Computed values

- TlScF4 [P4/mbm]: HSE06 hybrid DFT computed E_g^dir 5.59 eV
- NiMnO(PO4) [C2/c]: r²SCAN+U computed E_g^dir 0.81 eV